DFT results

r2SCAN gives the 96 O atoms in a-In-Zn-O (cation ratio In:Zn = 2:1) (defect-free, quenched sample 6) (remark: not checked against measurements; a learned potential made the glass) a standard deviation over atoms of the initial-state O 1s shift of 0.30 eV, a lowest initial-state O 1s binding-energy shift (relative to their mean) of -0.61 eV and a highest initial-state O 1s binding-energy shift (relative to their mean) of 0.66 eV.